Computed values

We ran DFT (r2SCAN) on an O atom (bonded to 2 In and 2 Ga; 3.56 Å from the defect) at an O vacancy (charge +2; the missing O was bonded to 1 In, 1 Ga and 1 Zn; nearest metals In at 2.1 Å, Zn at 2.2 Å, Ga at 2.4 Å, Zn at 2.9 Å and Zn at 3.0 Å) in a-InGaZnO4 (remark: not checked against measurements; a learned potential made the glass; without the cell's charged background, about 0.2 eV higher per unit of positive charge; with the core hole its sign may differ) and found that its initial-state O 1s core-level binding energy shift relative to the O average in the defect-free film is -0.13 eV and its defect-induced initial-state shift in the O 1s binding energy of the same atom is -0.47 eV.